CCSD(T)//ωB97X-D3(BJ) run on gas-phase dissociative ionization e⁻ + Ti(MeCp)H3 → TiH3 + MeCp⁺ + 2 e⁻ (remark: not checked against measurements; some of this molecule's thresholds have a large triples correction; a ground state's spin is unsure) finished: thermochemical threshold energy at 0 K = 12.37 eV
PBE0-D3(BJ)//ωB97X-D3(BJ) run on gas-phase ion-pair formation e⁻ + YCl2(OSiMe3) → YCl2⁺ + OSiMe3⁻ + e⁻ (remark: not checked against measurements) finished: thermochemical threshold energy at 0 K = 9.47 eV
r2SCAN-D4//ωB97X-D3(BJ) run on gas-phase dissociative ionization e⁻ + MnCp(CO)2(N2) → MnCp(CO)(N2) + CO⁺ + 2 e⁻ (remark: the double hybrid and the other functionals disagree; a ground state's spin is unsure) finished: thermochemical threshold energy at 0 K = 16.00 eV
B2GP-PLYP-D3(BJ)//ωB97X-D3(BJ) run on gas-phase dissociative ionization e⁻ + PH(NEtMe)2 → P(NEtMe)2 + H⁺ + 2 e⁻ (remark: not checked against measurements) finished: thermochemical threshold energy at 0 K = 16.73 eV
r2SCAN-D4//ωB97X-D3(BJ) run on gas-phase dissociative ionization e⁻ + SbCl3(OMe2) → SbCl3 + Me2O⁺ + 2 e⁻ (remark: not checked against measurements) finished: thermochemical threshold energy at 0 K = 9.84 eV
B2GP-PLYP-D3(BJ)//ωB97X-D3(BJ) run on the gas-phase dissociative electron attachment e⁻ + GaMe2(hmds) → GaMe2⁻ + hmds, hmds: bis(trimethylsilyl)amido (remark: not checked against measurements) finished: thermochemical threshold energy at 0 K = 3.38 eV
r2SCAN-D4//ωB97X-D3(BJ) run on the gas-phase ion-pair formation e⁻ + MnCp(CO)2(PF3) → MnCp(CO)(PF3)⁻ + CO⁺ + e⁻ (remark: not checked against measurements; the double hybrid and the other functionals disagree) finished: thermochemical threshold energy at 0 K = 14.59 eV
CCSD(T)//ωB97X-D3(BJ) run on gas-phase dissociative ionization e⁻ + InH(NMe2)2 → In(NMe2)2 + H⁺ + 2 e⁻ (remark: not checked against measurements) finished: thermochemical threshold energy at 0 K = 16.57 eV
r2SCAN-D4//ωB97X-D3(BJ) run on gas-phase dissociative ionization e⁻ + GeF(hmds) → Ge(hmds) + F⁺ + 2 e⁻, hmds: bis(trimethylsilyl)amido (remark: not checked against measurements) finished: thermochemical threshold energy at 0 K = 23.06 eV
PBE0-D3(BJ)//ωB97X-D3(BJ) run on the gas-phase dissociative ionization e⁻ + Pt(CO)2(py) → Pt(CO)(py) + CO⁺ + 2 e⁻, py: pyridine (remark: not checked against measurements) finished: thermochemical threshold energy at 0 K = 14.75 eV
r2SCAN-D4//ωB97X-D3(BJ) run on gas-phase ion-pair formation e⁻ + Hf(OMe)4(NMe3) → Hf(OMe)3(NMe3)⁺ + OCH3⁻ + e⁻ (remark: not checked against measurements) finished: thermochemical threshold energy at 0 K = 7.42 eV
B2GP-PLYP-D3(BJ)//ωB97X-D3(BJ) run on gas-phase dissociative ionization e⁻ + Cu(dmae)2 → Cu(dmae)⁺ + dmae + 2 e⁻, dmae: 2-dimethylaminoethoxo (remark: not checked against measurements) finished: thermochemical threshold energy at 0 K = 10.95 eV
PBE0-D3(BJ)//ωB97X-D3(BJ) run on gas-phase dissociative ionization e⁻ + CrO2(NEtMe)2 → CrO2(NEtMe)⁺ (rearranged) + NEtMe + 2 e⁻ (remark: not checked against measurements; the double hybrid and the other functionals disagree; a ground state's spin is unsure) finished: thermochemical threshold energy at 0 K = 10.74 eV
CCSD(T)//ωB97X-D3(BJ) run on e⁻ + Y(iPr)Cl₂ → YCl₂⁺ + iPr + 2 e⁻ (gas-phase DI) (remark: not checked against measurements) finished: thermochemical threshold energy at 0 K = 9.30 eV
PBE0-D3(BJ)//ωB97X-D3(BJ) run on the gas-phase ion-pair formation e⁻ + Co(CO)(NO)(py) → Co(CO)(NO)⁻ + pyridine⁺ + e⁻, py: pyridine (remark: not checked against measurements) finished: thermochemical threshold energy at 0 K = 8.71 eV
ωB97M-V//ωB97X-D3(BJ) run on the gas-phase dissociative ionization e⁻ + Co(vtms)(CO)(NO) → Co(vtms)(NO)⁺ + CO + 2 e⁻, vtms: vinyltrimethylsilane (remark: not checked against measurements; far from the other functionals; spin-contaminated; a ground state's spin is unsure) finished: thermochemical threshold energy at 0 K = 7.57 eV
r2SCAN-D4//ωB97X-D3(BJ) run on gas-phase dissociative electron attachment e⁻ + SbCl2(NEt2) → SbCl(NEt2) + Cl⁻ (remark: not checked against measurements) finished: thermochemical threshold energy at 0 K = -0.08 eV
CCSD(T)//ωB97X-D3(BJ) run on gas-phase dissociative electron attachment e⁻ + GeMe3(NMe2) → GeMe3⁻ + NMe2 (remark: not checked against measurements) finished: thermochemical threshold energy at 0 K = 2.11 eV
r2SCAN-D4//ωB97X-D3(BJ) run on gas-phase dissociative ionization e⁻ + Hf(OMe)3(OSiMe3) → Hf(OMe)2(OSiMe3) + OCH3⁺ (rearranged) + 2 e⁻ (remark: not checked against measurements) finished: thermochemical threshold energy at 0 K = 12.34 eV
B2GP-PLYP-D3(BJ)//ωB97X-D3(BJ) run on gas-phase dissociative ionization e⁻ + Mg(OH)(Me-amd) → Mg(Me-amd) + OH⁺ + 2 e⁻, Me-amd: N,N'-dimethylacetamidinato (remark: not checked against measurements) finished: thermochemical threshold energy at 0 K = 17.82 eV
CCSD(T)//ωB97X-D3(BJ) run on gas-phase dissociative ionization e⁻ + SbMe2(OiPr) → SbMe2⁺ + OiPr + 2 e⁻ (remark: not checked against measurements) finished: thermochemical threshold energy at 0 K = 10.64 eV
CCSD(T)//ωB97X-D3(BJ) run on gas-phase dissociative electron attachment e⁻ + Nb(NtBu)Br → NbBr + NtBu⁻ (remark: not checked against measurements; some of this molecule's thresholds have a large triples correction) finished: thermochemical threshold energy at 0 K = 5.45 eV
r2SCAN-D4//ωB97X-D3(BJ) run on the gas-phase dissociative ionization e⁻ + BCpMe2 → BCpMe + CH3⁺ + 2 e⁻ (remark: not checked against measurements) finished: thermochemical threshold energy at 0 K = 13.86 eV
r2SCAN-D4//ωB97X-D3(BJ) run on gas-phase dissociative electron attachment e⁻ + LaCp2Br → LaCp2 + Br⁻ (remark: not checked against measurements) finished: thermochemical threshold energy at 0 K = 1.38 eV
PBE0-D3(BJ)//ωB97X-D3(BJ) run on gas-phase dissociative ionization e⁻ + AsMe2(SiMe3) → AsMe(SiMe3) + CH3⁺ + 2 e⁻ (remark: not checked against measurements) finished: thermochemical threshold energy at 0 K = 12.62 eV
r2SCAN-D4//ωB97X-D3(BJ) run on gas-phase dissociative ionization e⁻ + Ti(OMe)4(SMe2) → Ti(OMe)3(SMe2)⁺ + OCH3 + 2 e⁻ (remark: not checked against measurements) finished: thermochemical threshold energy at 0 K = 8.70 eV
B2GP-PLYP-D3(BJ)//ωB97X-D3(BJ) run on gas-phase dissociative ionization e⁻ + InCl2(NMe2) → InCl2 + NMe2⁺ (rearranged) + 2 e⁻ (remark: not checked against measurements) finished: thermochemical threshold energy at 0 K = 8.14 eV
CCSD(T)//ωB97X-D3(BJ) run on gas-phase dissociative electron attachment e⁻ + Mg(SiMe3)Cl → Mg(SiMe3) + Cl⁻ (remark: not checked against measurements) finished: thermochemical threshold energy at 0 K = 1.39 eV
ωB97M-V//ωB97X-D3(BJ) run on gas-phase ion-pair formation e⁻ + W(CO)4(NCMe) → W(CO)3(NCMe)⁻ (rearranged) + CO⁺ + e⁻, NCMe: acetonitrile (remark: not checked against measurements) finished: thermochemical threshold energy at 0 K = 13.97 eV
CCSD(T)//ωB97X-D3(BJ) run on gas-phase ion-pair formation e⁻ + Cu(allyl)2 → Cu(allyl)⁺ + allyl⁻ + e⁻ (remark: not checked against measurements) finished: thermochemical threshold energy at 0 K = 8.54 eV
CCSD(T)//ωB97X-D3(BJ) run on gas-phase dissociative electron attachment e⁻ + IrCp(NH3) → Ir(NH3)⁻ (as loosely held pieces) + Cp (remark: not checked against measurements) finished: thermochemical threshold energy at 0 K = 2.73 eV
ωB97M-V//ωB97X-D3(BJ) run on the gas-phase dissociative ionization e⁻ + Cr(CO)4(OH2) → Cr(CO)4⁺ + H2O + 2 e⁻ (remark: not checked against measurements; far from the other functionals; a ground state's spin is unsure) finished: thermochemical threshold energy at 0 K = 7.23 eV